DFT results

[r²SCAN] Sc6Ni15Si7 [R3m]: volume per atom = 13.0 A^3/atom
[r²SCAN] Sn2Nb2O7 [No. 7]: volume per atom = 14.4 A^3/atom
[r2SCAN+rVV10] AlP [P4/nmm]: volume per atom = 20.8 A^3/atom
[r2SCAN+rVV10] LiBaTeI [No. 164]: volume per atom = 38.5 A^3/atom
[r2SCAN+rVV10] TaW17MoS35 [No. 8]: volume per atom = 18.0 A^3/atom
[r²SCAN] Se2S [C2]: volume per atom = 28.6 A^3/atom
[r2SCAN+rVV10] MgZn3Ga2Sb2N8 [No. 1]: volume per atom = 12.5 A^3/atom
[r²SCAN] Hf6W3Mo2Re6Zn [C2]: volume per atom = 17.4 A^3/atom
[r²SCAN] K2Pt3Ge3 [No. 63]: volume per atom = 23.9 A^3/atom
[r2SCAN+rVV10] LiIn2AsTe2 [No. 115]: volume per atom = 30.9 A^3/atom
[r²SCAN] NaPb2HoO6 [Pmc21]: volume per atom = 13.4 A^3/atom
[r²SCAN] Ti6C5H [No. 12]: volume per atom = 10.2 A^3/atom